Computed values

| compound | symmetry | functional | remark | closest atom–atom distance [Å] |
|---|---|---|---|---|
| HfO2 | C2/m | r2SCAN | - | 2.028 |
| Sr2GaSbP | P21/m | r2SCAN | - | 2.278 |
| ScHf2Zn9 | C2/m | r2SCAN | - | 2.524 |
| monoclinic Al2Pd8Sb | C2/m | r2SCAN | - | 2.471 |
| monoclinic Cd3MgS3Se | Cm | HSE06 | - | 2.473 |
| Nb2S | C2/m | r2SCAN | - | 2.497 |
| monoclinic InCuSrSe3 | P21/m | HSE06 | - | 2.477 |
| SrSb2 | P21/m | PBEsol | - | 2.941 |
| monoclinic SnPbSSe | P21/m | HSE06 | - | 2.650 |
| monoclinic BiMnCa2O6 | C2/m | r2SCAN | not the ground state | 1.909 |
| monoclinic YLaS3 | P21/m | HSE06 | - | 2.625 |
| Li2UBr6 | C2/m | PBEsol | - | 2.671 |
| monoclinic In2SeS | P2/m | PBEsol | - | 2.531 |
| TaRuSi | P21/m | r2SCAN | - | 2.386 |
| monoclinic GaFeSc4 | C2/c | r2SCAN | - | 2.473 |
| monoclinic Ni3Pt4Ta2 | C2/m | r2SCAN | - | 2.583 |
| monoclinic Sn6Cu2Au3Co | C2/m | r2SCAN | - | 2.538 |
| monoclinic Ti2Zr2C3 | C2/m | r2SCAN | - | 2.121 |
| Zn5SSe2Te2 | Cm | HSE06 | - | 2.363 |
| monoclinic Pb2SeTe | C2/m | HSE06 | - | 3.053 |
| MgAu3Zn4 | C2/m | r2SCAN | - | 2.666 |
| monoclinic Tl2NaKO2 | Cm | HSE06 | - | 2.336 |
| monoclinic PbCs2SbH | P21/m | r2SCAN | - | 1.932 |
| monoclinic ZnNaKSe2 | C2/c | HSE06 | - | 2.476 |
| monoclinic HgCd4O5 | C2/m | r2SCAN | - | 2.330 |
| monoclinic SmRbC2O6 | C2/c | PBEsol | - | 1.273 |
| monoclinic Ge3SSeTe | Cm | PBEsol | - | 2.515 |
| monoclinic In5NP3As | Cm | r2SCAN | - | 2.187 |
| monoclinic In2Ti3Se6 | C2/m | r2SCAN | - | 2.575 |
| Pd8Si2P | C2/m | r2SCAN | - | 2.321 |
| FeHgO | C2/m | PBEsol | - | 1.808 |
| monoclinic ZnLiRbO2 | C2/m | HSE06 | - | 1.918 |